HLE17 predicts that tellurium disulfide [C2] has a calculated minimum direct band gap of 2.237 eV.

SG4 gives ordered Cs0.5Rb0.5Br2 [C2/m] (remark: doubtful) an electron band mass of 0.89 m₀.

HSE12 gives BaGaSi [P-6m2] a volume of 26.7 Å^3/atom.

rev-vdW-DF2 predicts that Ba2LaRuO6 [P-1] (under biaxial strain of -0.5% in the (100) plane) (remark: not the ground state) has a net magnetization of 0.30 μB per atom.

HSEsol+SOC gives Ti5Nb [P-62m] a N(E) within ~0.2 eV of E_F of 0.959 states/eV per atom.

DFT (r2SCAN) gives Cs2SeF2Br4 [I4/mmm] a density of 3.905 g/cc, an avg. NN distance r_NN of 2.628 Å, a cell parameter a of 7.523 Å, a cell parameter along the c axis of 10.56 Å and an average distance between each Br atom and its closest neighbour of 2.607 Å.

hybrid DFT (HSE06) predicts that In2GaAlP3Sb [Cm] has a calculated electronic band gap of 0.92 eV.

hybrid DFT (HSE06) gives NiPtAl2 [P4/mmm] a volume of 13.2 Å^3/atom.